We ran LDA on TiCu2(001) surface (Cmcm) (10.9 Å thick film) and found that its density of electronic states g(E) within roughly 0.2 eV on either side of the Fermi level is 0.684 states/eV per atom. We ran PBE+D3(BJ) on ZnS(001) surface (P42/mnm) (7.6 Å thick film) and found that its CBM depth below vacuum is 3.52 eV. In the lab, ZnS (zincblende, F-43m) shows an electron affinity of 3.9 eV. When WTiN2(10-10) surface (P-3m1) (9.9 Å thick film) is calculated with PBEsol, the density of electronic states g(E) within roughly 0.2 eV on either side of the Fermi level is 0.373 states/eV per atom. We ran PBEsol on gallium at the zinc position in Cu2ZnHfSe4 (I-4) (1/4 substitution) and found that its unit-cell edge length a is 5.615 angstrom, its unit-cell edge length c is 11.45 angstrom, its average of the 4 shortest interatomic distances from the doping site is 2.521 angstrom and its ΔV_atom/V_atom is 0.612 %.